DFT results

According to r²SCAN, cubic Mg7Ag (#225) has a formation energy of -0.01 eV atom⁻¹.
At the r²SCAN + SOC level, monoclinic CsC4O2N2H3S (#12) shows a r2SCAN+SOC band gap of 3.40 eV.
According to r²SCAN, cubic Ra2ZnReO6 (#225) has a V_zz at the Ra nucleus of 0.00 ×10²¹ V/m², a V_zz at the Zn nucleus of 0.00 ×10²¹ V/m², a V_zz at the Re nucleus of 0.00 ×10²¹ V/m², a V_zz at the O nucleus of 5.38 ×10²¹ V/m², an O quadrupolar asymmetry parameter η_Q of 0.00 and a size of the O NMR quadrupolar coupling C_Q of 3.33 MHz.
At the r²SCAN level, tetragonal HfNb4Mo5 (#123) shows a C_abs/V of a small sphere in water (400–700 nm) of 13 μm²/μm³ and a C_abs/V of a small sphere in water (700–1350 nm) of 3.7 μm²/μm³.
According to r²SCAN, monoclinic Pt3Ge (#12) has an ε_2 at 0.5 eV excluding the intraband (Drude) term of 53, an ε_2 at 0.75 eV excluding the intraband (Drude) term of 37, an ε_2 at 1 eV excluding the intraband (Drude) term of 32, an ε_2 at 1.25 eV excluding the intraband (Drude) term of 31, an ε_2 at 1.5 eV excluding the intraband (Drude) term of 34 and an ε_2 at 2 eV excluding the intraband (Drude) term of 32.
At the r²SCAN+rVV10 level, CdBi2 (I4/mmm) shows a λ_dip (reflectance) of 430 nm and a reflectance at the dip of 49 %.
According to r²SCAN+rVV10, Cs2TeBr2F4 (I4/mmm) has an electron effective mass of 0.79 m_e.
At the r²SCAN level, rhombohedral Zn5Al3 (#166) shows a ρλ figure of merit along the worst transport axis of 8.36 ×10⁻¹⁶ Ω m².
At the r²SCAN level, hexagonal Zr5Pb3Se (#193) (remark: metallic, and in good metals electrons carry most of the heat) shows a B/G of 1.73, a longitudinal speed of sound of 4.52 km s⁻¹, a sound velocity v_T (shear mode) of 2.58 km s⁻¹, an average sound velocity of 2.87 km s⁻¹, a Debye temperature θ_D of 303 K and a minimal lattice thermal conductivity (k_min) of 0.68 W/mK.
At the r²SCAN+rVV10 level, monoclinic C6H2N10O10 (#14) shows a splitting of the top two valence bands of 0.00 eV.
According to r²SCAN+rVV10, CsRb4CuO2Se (P4/mmm) has an average volume per atom of 31.6 A^3/atom.
At the r²SCAN+rVV10 level, tetragonal NpOI (#129) shows an n-type DOS effective mass of 11 m_e, a conduction-band effective DOS at 300 K of 9.3e+20 cm⁻³, an energy offset of the next same-spin conduction band of 0.00 eV, a hole effective mass of 9.1 m_e, a density-of-states mass m_d* for holes of 14 m_e and a hole effective density of states (Nv) at 300 K of 1.3e+21 cm⁻³.
According to r²SCAN, Y2In5Ga (Pbam) has an average QTAIM atomic volume of Y of 17.0 Å³, an average QTAIM atomic volume of In of 26.4 Å³ and an average QTAIM atomic volume of Ga of 24.0 Å³.
According to r²SCAN, orthorhombic FeRh3 (#65) has a V_zz at the Fe nucleus of 0.30 ×10²¹ V/m² and a Fe quadrupolar asymmetry parameter η_Q of 0.41.
According to r²SCAN, monoclinic Y2Cu3Zn (#8) has a real dielectric function ε_1(633 nm) of -11 and an ε″(633 nm) of 14.
According to r²SCAN+rVV10, BiAuSe (P3m1) has an Au–Se nearest-neighbor distance of 2.75 Å and a Bi–Au nearest-neighbor distance of 2.85 Å.
According to r²SCAN+U, triclinic V4O5F7 (#1) has an elastic tensor component C24 of 1.7 GPa, an elastic tensor component C25 of 3.4 GPa, an elastic tensor component C26 of 0.1 GPa, an elastic tensor component C34 of -9.1 GPa, an elastic tensor component C35 of -1.7 GPa and an elastic tensor component C36 of 1.7 GPa.
According to r²SCAN+U, trigonal TlNiAtO6 (#149) has a V_zz at the At nucleus of 4.26 ×10²¹ V/m², an At quadrupolar asymmetry parameter η_Q of 0.00, a V_zz at the O nucleus of 14.1 ×10²¹ V/m², an O quadrupolar asymmetry parameter η_Q of 0.81, a size of the O NMR quadrupolar coupling C_Q of 8.74 MHz and a maximum oxygen nuclear quadrupole resonance (NQR) frequency of 2.38 MHz.
At the r²SCAN level, cubic NbW2Mo (#216) shows an ε_2 at 3 eV excluding the intraband (Drude) term of 23 and an ε_2 at 5 eV excluding the intraband (Drude) term of 25.
At the HSE06 level, Zn(NO3)2 (Pa-3) shows a calculated energy band gap of 5.52 eV.
According to r²SCAN, L21 Pd2MnIn has a magnetization M of 1.11 Bohr magnetons per atom.
At the r²SCAN level, monoclinic Mg2Cu2Ge (#15) shows a 3d-projected electron count per Cu site in the occupied bands of 9.8, a normalized first moment of the occupied Cu 3d projected density of states about E_F of -3.49 eV, a 4s-projected electron count per Ge site in the occupied bands of 1.7, a normalized first moment of the occupied Ge 4s projected density of states about E_F of -8.99 eV, a 4p-projected electron count per Ge site in the occupied bands of 4.0 and a normalized first moment of the occupied Ge 4p projected density of states about E_F of -3.38 eV.
At the r²SCAN+U level, tetragonal La3BiCu2O8 (#99) shows a mean Bader effective charge Q_B of La of 2.11 e, a mean Bader effective charge Q_B of Bi of 1.94 e, a mean Bader effective charge Q_B of Cu of 1.04 e and a mean Bader effective charge Q_B of O of -1.30 e.
At the r²SCAN+rVV10 level, rhombohedral Cs2TlInI6 (#148) shows a size of the I NMR quadrupolar coupling C_Q of 687 MHz and a maximum iodine nuclear quadrupole resonance (NQR) frequency of 206 MHz.